First-principles data

Task: estimate the r2SCAN+SOC result for Zr4CuZn (P4/mmm).
Answer: density of states within about 0.2 eV of the Fermi level 0.813 states/eV per atom

Task: estimate the GGA-PBEsol result for beta-tungsten monoboride.
Answer: density of states within about 0.2 eV of the Fermi level 0.398 states/eV per atom, mean Fermi velocity 6.698 10⁵ m/s, shear modulus (Hill average) 204.6 GPa, Young's modulus (Hill average) 516.2 GPa, Poisson's ratio (Hill average) 0.262 and longitudinal speed of sound in a polycrystal 6.351 km/s
When it is measured, the Young's modulus is 608 GPa (β, orthorhombic Bf CrB-type).

Task: estimate the GGA-PBEsol result for Al2B2P3As (P3m1) (+4.5% shear strain between [0001] and [11-20]).
Answer: density of states within about 0.2 eV of the Fermi level 0.087 states/eV per atom, energy relative to the unstrained cell 3.942 meV/atom and shear stress 1.709 GPa

Task: estimate the HSE result for TaNbTiN₃ (No. 38).
Answer: density of states within about 0.2 eV of the Fermi level 0.358 states/eV per atom

Q: What does HSE12 give for ordered PdAl₀.₅Ga₀.₅ (No. 123)?
A: The density of states within about 0.2 eV of the Fermi level is 0.238 states/eV per atom, the mean Fermi velocity is 12.33 10⁵ m/s, the shear modulus (Hill average) is 47.88 GPa, the Young's modulus (Hill average) is 131.0 GPa, the elastic constant C11 is 247.7 GPa and the elastic constant C12 is 99.20 GPa.

Task: estimate the DFT-LDA result for Zr₃CN (No. 155).
Answer: density of states within about 0.2 eV of the Fermi level 0.777 states/eV per atom

Q: What does optB88-vdW give for Cu₂Ga₃ (No. 164) (+2.25% uniaxial strain along [0001])?
A: The density of states within about 0.2 eV of the Fermi level is 0.364 states/eV per atom, the energy relative to the unstrained cell is 1.388 meV/atom and the uniaxial stress, positive in tension is 1.161 GPa.

Q: What does SOGGA give for ZrRhPdAu (No. 47) (-1.6% uniaxial strain along [010])?
A: The density of states within about 0.2 eV of the Fermi level is 0.158 states/eV per atom, the mean Fermi velocity is 4.062 10⁵ m/s, the energy relative to the unstrained cell is 2.509 meV/atom and the uniaxial stress, positive in tension is -3.160 GPa.